DFT-PBEsol run on MgIn₃Pt₄Zn₄ (Pmm2) finished: average distance from In to its 16 nearest neighbors = 3.086 angstrom